First-principles data

compound & symmetry & theory & remark & alloy formation enthalpy from the P213 parent compounds IrAsTe and IrAsSe [meV atom⁻¹] \\
\hline
As$_4$Ir$_4$Se$_3$Te & R3 & vdW-DF-cx & doubtful: it includes the strain energy of another functional's geometry & 21.93 \\